First-principles data

Ga DB backed by three N atoms near the interface of Si3N4 with the polar faces of GaN, 0.6 Å into the GaN from interface 1, the Ga face, (0001), of GaN against Si3N4, total charge 0, reaction: Ga• + H2 → Ga-H + H | RPBE (remark: one path at one site in one model; the released atom ends up bonded, not free; the H2 is bound to the site; not checked against measurements) | energy of the reaction-path starting point relative to the neutral dangling bond and H2 at infinite separation 1.08 eV | TS energy referenced to the separated reactants, neutral dangling bond and gas-phase H2 1.78 eV | formation energy of the final state from the neutral dangling bond and gas-phase H2 0.47 eV | reaction energy at infinite separation of reactants and products 1.56 eV